DFT results

HSE06 gives MgSO4 [I41/amd] a magnetic moment of 0.00 μB per atom.
r²SCAN predicts that La2IrAu [Pmc2_1] has a magnetic moment of 0.00 μB per atom.
r²SCAN+U gives Ba2MnTiO6 [R3m] a magnetic moment of 0.00 μB per atom.
r²SCAN gives Os2SiO4(PO4)2 [C2/c] a magnetic moment of 0.00 μB per atom.
r²SCAN gives La2CrReN6 [Fm-3m] a magnetic moment of 0.00 μB per atom.
HSEsol gives Mg3CdS4 [P-43m] a magnetic moment of 0.00 μB per atom.
r²SCAN predicts that Na3Ru4O12 [R-3m] has a magnetic moment of 0.26 μB per atom.
r²SCAN predicts that VNiGa [F-43m] has a magnetic moment of 0.00 μB per atom.
r²SCAN+U gives Na2SrCo(PO4)2 [P2_1/c] (remark: the magnetic order is undecided) a magnetic moment of 0.00 μB per atom.
r²SCAN predicts that MnRhSi [Ima2] has a magnetic moment of 1.31 μB per atom.
PBE gives Cs3TeI [R-3] a magnetic moment of 0.00 μB per atom.
r²SCAN gives Ti7Mo2Al3 [I4/mmm] a magnetic moment of 0.28 μB per atom.
r²SCAN gives HfFeP [Pnma] a magnetic moment of 0.00 μB per atom.
r²SCAN+rVV10 predicts that CrSeBr [Pmmn] (remark: the magnetic order is undecided) has a magnetic moment of 1.00 μB per atom.
r²SCAN+U+rVV10 gives NaY6CoI12 [R-3] a magnetic moment of 0.00 μB per atom.
PBE gives MgGa3 [I4/mmm] a magnetic moment of 0.00 μB per atom.